Simulation summary

ωB97M-V with measured sublimation enthalpies gives the reaction Ru(acac)3(g) + 9/2 H2(g) → Ru(s) + 3 CH3CCH(g) + 3 C2H2(g) + 6 H2O(g) (acac: acetylacetonate) (remark: this method missed its lab check) a reaction enthalpy at 298 K of 9.16 eV.
CCSD(T) with measured sublimation enthalpies gives deposition of solid Mo from gaseous Mo(CH2CHCH2)4 and HCHO by Mo(CH2CHCH2)4 + 6 HCHO → Mo + 6 C2H2 + 6 CO + 10 H2, with all other species gaseous a reaction enthalpy at 298 K of 10.89 eV.
CCSD(T) with measured sublimation enthalpies predicts that the reaction Rh(cod)Cp(g) + 13/2 N2H4(g) → Rh(s) + 13 HCN(g) + 15 H2(g) (cod: 1,5-cyclooctadiene) has a reaction enthalpy at 298 K of 9.02 eV.